DFT results

α-aluminium oxide, Na-on-Al substitution, charge -1, spin 1/2, about C1 symmetry, nucleus: Al with 6 O at 1.78 to 2.03 Å, 1.96 Å from the atom with the most spin | DD-PBE0 on HSE06 geometries | net spin within the atom's Voronoi cell: -0.007 electrons
rutile stannic oxide, Ta–Zn defect pair (Ta_{Sn}–Zn_{Sn}), charge +1, spin 1, about C1 symmetry, nucleus: Sn with 6 O at 2.03 to 2.07 Å, 4.7 Å from the atom with the most spin | DD-PBE0 on HSE06 geometries | net spin within the atom's Voronoi cell: -0.001 electrons
HfO2 (Pca21), Sr on Hf's site, charge -1, spin 1/2, about C1 symmetry, nucleus: Hf with 7 O at 2.04 to 2.25 Å, 3.11 Å from the atom with the most spin | r2SCAN on HSE06 geometries (remark: this charge is never the stable one; the electron may be partly the host's own) | net spin within the atom's Voronoi cell: -0.005 electrons
diamond cubic Si (Fd-3m), Ga on Si's site next to interstitial Mn, charge 0, spin 2, about Cs symmetry, nucleus: Si with 3 Si at 2.34 to 2.39 Å, 1 Ga at 2.45 Å and 1 Mn at 2.77 Å, 2.77 Å from the atom with the most spin | HSE06 | net spin within the atom's Voronoi cell: 0.007 electrons | s contribution to the site's PAW-sphere spin magnetisation: 0.003 electrons | p-orbital spin population in the atom's PAW sphere: 0.001 electrons | N_d↑ − N_d↓ in the atom's PAW sphere: 0.001 electrons
zinc-blende indium(III) phosphide, Se–vacancy defect pair (Se_{P}–v_{In}), charge -1, spin 1/2, about Cs symmetry, nucleus: In with 4 P at 2.55 to 2.57 Å, 2.55 Å from the atom with the most spin | DD-PBE0 on HSE06 geometries | net spin within the atom's Voronoi cell: 0.003 electrons
α-quartz SiO2 (P3221), Ga on Si's site next to Zr on Si's site, charge 0, spin 1/2, about C1 symmetry, nucleus: Si with 4 O at 1.60 to 1.62 Å, 4.18 Å from the atom with the most spin | PBEsol on HSE06 geometries (remark: HSE06, which gave the structure, may spread the hole too far) | net spin within the atom's Voronoi cell: 0.000 electrons
anatase TiO2 (I41/amd), vanadium (V, which isn't a vacancy) on Ti's site, charge 0, spin 1/2, about Cs symmetry, nucleus: V with 6 O at 1.77 to 2.08 Å, part of the defect and with the most spin | HSE06 | net spin within the atom's Voronoi cell: 0.973 electrons | s contribution to the site's PAW-sphere spin magnetisation: 0.006 electrons | p-orbital spin population in the atom's PAW sphere: 0.008 electrons | N_d↑ − N_d↓ in the atom's PAW sphere: 0.960 electrons
monoclinic gallia, Cl–Zn defect pair (Cl_{O}–Zn_{Ga}), charge +1, spin 1/2, on the Ga site with 4 O at a mean 1.84 Å and the O site with 3 Ga at a mean 1.91 Å, about C1 symmetry, nucleus: Ga with 4 O at 1.81 to 1.89 Å, 3.26 Å from the atom with the most spin | PBEsol on HSE06 geometries | net spin within the atom's Voronoi cell: -0.001 electrons